When GB diffusion of Ti in the Σ5 (310)[001] symmetric tilt GB of fcc Al is calculated with PBEsol (remark: the same calculation in r2SCAN missed its lab check), the energy change on segregation from the lowest-energy site in bulk Al (negative if energetically favourable) is -0.06 eV.